With RPBE + harmonic transition-state theory on rescaled rev-vdW-DF2 geometries and vibrations, we obtain for migration of atomic nitrogen out toward the stepped (211) face of rhodium (1.4 N nm⁻², initial state: lowest-energy site 2.15–4.3 Å deep, final state: lowest-energy site ≤ 2.15 Å deep) (remark: the same calculation in rev-vdW-DF2 missed its lab check) a common logarithm of the first-order rate constant (s⁻¹) at 200 °C of 1.4, a common logarithm of the first-order rate constant (s⁻¹) at 300 °C of 3.4 and a common logarithm of the first-order rate constant (s⁻¹) at 400 °C of 4.8.

With rev-vdW-DF2 + harmonic transition-state theory, we obtain for outward F diffusion at Cu(100) (the most weakly bound atom of an adsorbed layer of 5.1 F atoms/nm² (3 per cell), with the others left on the surface, from its most stable site 2.15 to 4.3 Å deep to that on the surface) (remark: not checked against measurements; metastable, as a structure with another adatom moved lies lower; a lower route may have been missed; a lower minimum on the inner side makes the barrier from there higher; the saddle leads to a state with another adatom moved) a common logarithm of the first-order rate constant (s⁻¹) at 200 °C of 10.3, a common logarithm of the first-order rate constant (s⁻¹) at 300 °C of 10.7 and a common logarithm of the first-order rate constant (s⁻¹) at 400 °C of 11.0.

Calculations on B diffusion into the Si-terminated NiSi$_{2}$(111) surface (B coverage 2.0 × 10¹⁴ cm⁻², on-surface → subsurface (to 2.58 Å depth), lowest-energy site for each) with rev-vdW-DF2 + harmonic transition-state theory (remark: not checked against measurements; a lower route may have been missed; rough, as the saddle is mainly a motion of other atoms; the saddle leads to a state with a displaced host atom) yield a common logarithm of the first-order rate constant (s⁻¹) at 200 °C of 4.6, a common logarithm of the first-order rate constant (s⁻¹) at 300 °C of 6.0 and a common logarithm of the first-order rate constant (s⁻¹) at 400 °C of 7.1.

With transition-state theory on r2SCAN+rVV10, we obtain for the reaction Si-O + CH3OH → Si-OCH3 + H-O of one molecule with one Si-O bond in non-crystalline Zn$_{2}$SiO$_{4}$ (attack at Si with 4 O nearest neighbors, breaking a typical 1.62 Å bond to O, which has 1 Si and 2 Zn neighbors and bond angles of 120° and 141° with that bond) (remark: not checked against measurements; a learned potential made the glass; other bonds change too; the search is unsure in glasses with a metal; includes the molecule's move from another atom, where it may react more easily; rough, as the saddle's unstable mode wasn't resolved; leaves out any barrier to the bond's final parting; no tunnelling or back reaction) a log10 of the rate constant in s⁻¹ from the pre-reaction complex at 400 °C of 12.3 and a log10 of the rate constant in s⁻¹ from the pre-reaction complex at 900 °C of 12.5.

With transition-state theory on r2SCAN+rVV10, we obtain for the reaction Mg-O + NH3 → Mg-NH2 + H-O of one molecule with one Mg-O bond in amorphous MgSiO3 (at one 1.97 Å bond picked for a low transition state, with the attacked Mg bonded to 4 O, and the leaving O to 1 Si and 2 Mg at angles of 91° and 141° to the bond) (remark: not checked against measurements; a learned potential made the glass; other bonds change too; the search is unsure in glasses with a metal; the attacked bond doesn't fully break; no tunnelling or back reaction) a log10 of the rate constant in s⁻¹ from the pre-reaction complex at 400 °C of 2.0, a log10 of the reaction rate per bond in s⁻¹ at 400 °C, in equilibrium with the gas at 1 bar of 0.2, a log10 of the rate constant in s⁻¹ from the pre-reaction complex at 900 °C of 6.7 and a log10 of the reaction rate per bond in s⁻¹ at 900 °C, in equilibrium with the gas at 1 bar of 2.3.

With r2SCAN+rVV10 + harmonic transition-state theory on rescaled rev-vdW-DF2 geometries and vibrations, we obtain for F out-diffusion at Al-terminated NiAl(100) (3 F adatoms per cell (4.5 per nm²), the least tightly bound one going from its lowest-energy absorbed state 2.15–4.3 Å deep to the lowest-energy one up to 2.15 Å deep, the rest staying on the surface) (remark: not checked against measurements) a common logarithm of the first-order rate constant (s⁻¹) at 200 °C of 11.1, a common logarithm of the first-order rate constant (s⁻¹) at 300 °C of 11.4 and a common logarithm of the first-order rate constant (s⁻¹) at 400 °C of 11.6.

With transition-state theory on r2SCAN+rVV10, we obtain for the reaction Si-Si + CH3OH → Si-OCH3 + H-Si of one molecule with one Si-Si bond in hydrogenated amorphous Si network (H$_{12}$Si$_{108}$) in which 10% of the atoms are H (at one 2.45 Å bond picked for a low transition state, with the attacked Si bonded to 1 H and 3 Si, and the leaving Si to 4 Si at angles of 109°, 119° and 122° to the bond) (remark: not checked against measurements; a learned potential made the glass; may be several orders of magnitude too high; no tunnelling or back reaction) a log10 of the rate constant in s⁻¹ from the pre-reaction complex at 25 °C of -7.1.

Calculations on outward F diffusion at Mo(111) (least strongly bound atom of the F adlayer (5.8 nm⁻², 3 per cell), from its lowest-energy site within 2.15 Å below the surface to its lowest-energy adsorption site, other adatoms remaining on the surface) with RPBE + harmonic transition-state theory on rescaled rev-vdW-DF2 geometries and vibrations (remark: not checked against measurements; a lower route may have been missed) yield a common logarithm of the first-order rate constant (s⁻¹) at 200 °C of 10.5, a common logarithm of the first-order rate constant (s⁻¹) at 300 °C of 10.9 and a common logarithm of the first-order rate constant (s⁻¹) at 400 °C of 11.2.

Calculations on diffusion of Si toward the bulk at the Al/Ru-terminated RuAl(110) surface (1.3 Si per nm², inward diffusion, most stable site on the surface to most stable site at 2.15–4.3 Å depth) with rev-vdW-DF2 + harmonic transition-state theory (remark: not checked against measurements; the saddle leads to a state with a displaced host atom) yield a common logarithm of the first-order rate constant (s⁻¹) at 200 °C of -40.9, a common logarithm of the first-order rate constant (s⁻¹) at 300 °C of -31.7 and a common logarithm of the first-order rate constant (s⁻¹) at 400 °C of -25.1.

Calculations on outward diffusion of B at the Mo/Si-terminated tetragonal MoSi2(110) surface (1.9 B atoms/nm², from its most stable site 2.15 to 4.3 Å deep to that up to 2.15 Å deep) with r2SCAN+rVV10 + harmonic transition-state theory on rescaled rev-vdW-DF2 geometries and vibrations (remark: not checked against measurements; a lower minimum on the inner side makes the barrier from there higher; the saddle leads to a state with a displaced host atom) yield a common logarithm of the first-order rate constant (s⁻¹) at 200 °C of -0.5, a common logarithm of the first-order rate constant (s⁻¹) at 300 °C of 1.9 and a common logarithm of the first-order rate constant (s⁻¹) at 400 °C of 3.6.

With r2SCAN+rVV10 + harmonic transition-state theory on rescaled rev-vdW-DF2 geometries and vibrations, we obtain for inward migration of H at the (111) surface of ferromagnetic Ni (inward hop of the weakest-bound adsorbed H (14.7 nm⁻², 7/cell) from its most stable surface site to the most stable site ≤2.15 Å under the surface, other adatoms remaining on top, no tunneling) (remark: not checked against measurements; the saddle leads to a state with another adatom moved) a common logarithm of the first-order rate constant (s⁻¹) at 200 °C of 4.5, a common logarithm of the first-order rate constant (s⁻¹) at 300 °C of 6.0 and a common logarithm of the first-order rate constant (s⁻¹) at 400 °C of 7.1.

With RPBE + harmonic transition-state theory on rescaled rev-vdW-DF2 geometries and vibrations, we obtain for inward diffusion of B at the Al-terminated γ-TiAl(110) surface (indices of the four-atom cell, 1.5 B atoms/nm², from its most stable site up to 2.15 Å deep to that 2.15 to 5 Å deep) (remark: not checked against measurements; a whole plane shifted sideways, so it may depend on the slab's size) a common logarithm of the first-order rate constant (s⁻¹) at 200 °C of -10.1, a common logarithm of the first-order rate constant (s⁻¹) at 300 °C of -6.1 and a common logarithm of the first-order rate constant (s⁻¹) at 400 °C of -3.2.

With RPBE + harmonic transition-state theory on rescaled rev-vdW-DF2 geometries and vibrations, we obtain for outward S diffusion at Pd(111) (1.7 S/nm², subsurface (≤ 2.15 Å deep) → surface, most stable site of each) (remark: not checked against measurements; a host atom moved far off its site) a common logarithm of the first-order rate constant (s⁻¹) at 200 °C of 9.4, a common logarithm of the first-order rate constant (s⁻¹) at 300 °C of 10.0 and a common logarithm of the first-order rate constant (s⁻¹) at 400 °C of 10.4.

With BEEF-vdW + harmonic transition-state theory on rescaled rev-vdW-DF2 geometries and vibrations, we obtain for inward diffusion of F at the C49-TiSi$_{2}$(021) surface terminated by Si (axes a < c < b, 1.2 F atoms/nm², from its most stable site on the surface to that up to 2.37 Å deep) (remark: not checked against measurements; the real surface would probably be partly covered by its own adatoms) a common logarithm of the first-order rate constant (s⁻¹) at 200 °C of -23.6, a common logarithm of the first-order rate constant (s⁻¹) at 300 °C of -17.3 and a common logarithm of the first-order rate constant (s⁻¹) at 400 °C of -12.8.

With BEEF-vdW + harmonic transition-state theory on rescaled rev-vdW-DF2 geometries and vibrations, we obtain for inward migration of S at the N-terminated (10$\bar{1}$1) surface of ε-TaN (1.2 S per nm², inward diffusion, most stable site on the surface to most stable site at 2.15–4.3 Å depth) (remark: not checked against measurements; rough, as the saddle is mainly a motion of other atoms; the saddle leads to a state with a displaced host atom) a common logarithm of the first-order rate constant (s⁻¹) at 200 °C of -91.0, a common logarithm of the first-order rate constant (s⁻¹) at 300 °C of -73.0 and a common logarithm of the first-order rate constant (s⁻¹) at 400 °C of -60.3.

Calculations on P diffusion into the Al-terminated Al$_{3}$Ti(110) surface (P coverage 1.4 × 10¹⁴ cm⁻², on-surface → subsurface (to 2.15 Å depth), lowest-energy site for each) with r2SCAN+rVV10 + harmonic transition-state theory on rescaled rev-vdW-DF2 geometries and vibrations (remark: not checked against measurements; the saddle leads to a state with a displaced host atom) yield a common logarithm of the first-order rate constant (s⁻¹) at 200 °C of -9.0, a common logarithm of the first-order rate constant (s⁻¹) at 300 °C of -5.2 and a common logarithm of the first-order rate constant (s⁻¹) at 400 °C of -2.5.

With RPBE + harmonic transition-state theory on rescaled rev-vdW-DF2 geometries and vibrations, we obtain for outward H diffusion at Ru(10$\bar{1}$1) (areal density 1.5 H atoms/nm², from the strongest binding site no more than 2.15 Å below the surface to the strongest one on it, ignoring tunnelling) (remark: the same calculation in rev-vdW-DF2 missed its lab check) a common logarithm of the first-order rate constant (s⁻¹) at 200 °C of 7.4, a common logarithm of the first-order rate constant (s⁻¹) at 300 °C of 8.4 and a common logarithm of the first-order rate constant (s⁻¹) at 400 °C of 9.1.

With r2SCAN+rVV10 + harmonic transition-state theory on rescaled rev-vdW-DF2 geometries and vibrations, we obtain for inward diffusion of H at the Si-terminated MnP-structured RhSi(011) surface (axes b < a < c, the most weakly bound atom of an adsorbed layer of 10.1 H atoms/nm² (8 per cell), with the others left on the surface, from its most stable site up to 2.15 Å deep to that 2.15 to 4.3 Å deep, no tunneling) (remark: not checked against measurements) a common logarithm of the first-order rate constant (s⁻¹) at 200 °C of 6.9, a common logarithm of the first-order rate constant (s⁻¹) at 300 °C of 8.0 and a common logarithm of the first-order rate constant (s⁻¹) at 400 °C of 8.8.

Calculations on the reaction Si-O + CH3OH → Si-OCH3 + H-O of one molecule with one Si-O bond in porous organosilicate glass (SiCOH) with two methyl groups to three Si (modelled as Si27C18O45H54) (at one 1.62 Å bond picked as typical, with the attacked Si bonded to 3 O and 1 C, and the leaving O to 2 Si at an angle of 139° to the bond) with transition-state theory on r2SCAN+rVV10 (remark: not checked against measurements; the glass is a bond-switching model; may be several orders of magnitude too high; no tunnelling or back reaction) yield a log10 of the rate constant in s⁻¹ from the pre-reaction complex at 25 °C of -20.1 and a log10 of the reaction rate per bond in s⁻¹ at 25 °C, in equilibrium with the gas at 1 bar of -21.2.